Calculated properties

With hybrid DFT (HSE06), we obtain for Tl2PtIBr5 [I4mm] a calculated lowest direct band-gap energy E_dir of 1.665 eV.
With PET-OMat-S (machine-learned potential), we obtain for K2InBiIBr5 [P1] a cell volume per atom of 41.9 Å³/atom.
With DFT (LDA), we obtain for Ni5Ag [Cmmm] a net spin moment of 0.43 Bohr magnetons per atom.
Calculations on W2RuNi [Pmm2] with r2SCAN-L yield a cell volume per atom of 14.2 Å³/atom.
With MACE-MPA-0 (machine-learned potential), we obtain for Sn2Si7C [R3m] (+0.75% isotropic strain within the (0001) plane) (remark: without LO-TO splitting) a highest optical phonon frequency at Γ of 555 cm-1.
With LAK, we obtain for RbTlO2 [R-3m] a conduction-band effective mass of 0.31 m_e.
With DFT-PBEsol, we obtain for MgGeN2 [I-42d] a cell volume per atom of 11.8 Å³/atom.
Calculations on Sr2TiNbO6 [I4/m] (+3% uniaxial strain along [110]) with DFT (r2SCAN) yield a density of states within about 0.2 eV of the Fermi energy of 0.224 states/eV per atom, an elastic strain energy of 9.287 meV atom⁻¹ and a uniaxial stress (tension positive) of 7.652 GPa.